First-principles data

We ran PBEsol on Nb2Co4AlGa in P4/mmm (P4/mmm order with 100% unlike pairs) and found that its net magnetic moment μ is 0.5 μB per atom.
When titanium ditelluride in Pa-3, #205 is calculated with LDA, the net magnetic moment μ is 0.0 μB per atom.
When Ti4CoPd in P4/mmm is calculated with r²SCAN, the net magnetic moment μ is 0.1 μB per atom.
We ran PBEsol on ordered Hf0.5Zr0.5CoPtZn in P-4m2, #115 (on the lattice of HfZrCo2Ni2Zn2) and found that its net magnetic moment μ is 0.1 μB per atom.
We ran PBEsol+SOC on YMnSb2 in P4/nmm, #129 and found that its net magnetic moment μ is 0.0 μB per atom.
When Mn2FeCoC4 in I-4, #82 (-3.6% uniaxial strain along [001], other dimensions held) is calculated with r²SCAN, the net magnetic moment μ is 0.2 μB per atom.
We ran PBEsol on CuFeBr2I2 in P1, #1 (-1% biaxial strain in the (001) plane) and found that its net magnetic moment μ is 0.0 μB per atom.
When Sr2ZrIrO6 in C2/m, #12 is calculated with r²SCAN, the net magnetic moment μ is 0.1 μB per atom.
We ran HSE12s on ordered FeCoSi0.25Ge0.75 in P-1, #2 (remark: doubtful: the cells may be in different spin or electronic states, so their differences needn't come from the stated change) and found that its net magnetic moment μ is 1.5 μB per atom.
Experimentally, Sr2MnReO6 (double perovskite, P21/c) has a saturation moment per atom of 0.28 μB (4.2 K, at 5 T). When Sr2MnReO6 in Fm-3m is calculated with PBEsol (remark: doubtful), the net magnetic moment μ is 0.1 μB per atom.
We ran PBEsol+SOC on MnIrCoPb in F-43m, #216 and found that its net magnetic moment μ is 1.3 μB per atom.
We ran PBEsol on Ba2PtNiO6 in R-3m (on the lattice of Sr2PtNiO6) and found that its net magnetic moment μ is 0.2 μB per atom.
When K3CeSb2S8 in P21/c, #14 is calculated with HSEsol, the net magnetic moment μ is 0.1 μB per atom.
We ran PBEsol on KMoOsO6 in P312, #149 and found that its net magnetic moment μ is 0.1 μB per atom.
When CrIr3 in Pm-3m (+0.75% shear strain between [110] and [001]) is calculated with OFR2, the net magnetic moment μ is 0.3 μB per atom.
We ran PBEsol+SOC on NiAg in Pmma, #51 (spins alternating (100) planes) and found that its net magnetic moment μ is 0.0 μB per atom.